In the lab, undoped Ga2O3 (α, corundum, R-3c) shows a band gap of 5.1 eV. Co_Ga in α-Ga2O3 (R-3c) (1 in 16) was studied in PBE0, where its theoretical widest gap near the Fermi level equals 5.426 eV and its theoretical gap between filled and empty levels equals 5.426 eV.

Within HISS, IrCo3Ni2 (P3m1) is found to have a theoretical band gap of 0.00 eV.